First-principles data

Formula  Symmetry  Method  Calculated band gap [eV]
MnFeCo2Ni6  P21/m  DFT-HSE06  0.00